Simulation summary

At the r2SCAN level, As2 Ca1 Sn1 (space group I-42d) shows an enthalpy of formation of -0.61 eV per atom.
According to HSE06, In2 O5 Si1 (space group Pnnm) has a calculated band gap E<sub>g</sub> of 3.87 eV.
According to HSE06, Ag2 Bi2 Ca2 Ge2 H2 O2 S7 (space group P2<sub>1</sub>/m) has a calculated band gap E<sub>g</sub> of 1.39 eV.
According to r2SCAN+U, Ni18Rh2O21 (space group C2/m) has a net magnetization of 0.00 Bohr magnetons per atom.